Q: What does mBEEF give for the (110) face of Hf2Pt2InSb [I-42d] (4.5 Å slab) (remark: doubtful: the gap is so narrow that the bands may be crossed or inverted)?
A: The theoretical bandgap is 0.1 eV.

Task: estimate the PET-OMat-S (machine-learned potential) result for the (100) face of Nb2IrSi2 [P4/mbm] (9.2 Å slab).
Answer: γ_surf 2.2 J m-2